DFT results

Q: What does r2SCAN + Landauer transport give for the Σ3 asymmetric tilt grain boundary in face-centred cubic rhodium that joins an (77$\bar{5}$) plane to an ($\bar{1}$ $\bar{1}$ 11) plane about the [1$\bar{1}$0] tilt axis (remark: this method missed its lab check)?
A: The areal resistance is 0.345 fΩ m², the average electron reflection coefficient, incident from the (77$\bar{5}$) grain is 42.4 %, the average electron reflection coefficient, incident from the ($\bar{1}$ $\bar{1}$ 11) grain is 46.1 % and the Landauer conductance per unit cross-sectional area is 1.283 ×10¹⁵ S/m².

Task: estimate the r²SCAN result for the (312) twin boundary in rutile SnO2 (remark: a lower structure may exist; may depend on the cell's size).
Answer: distance from the center of the largest interstitial hole to the nearest nucleus 2.11 Å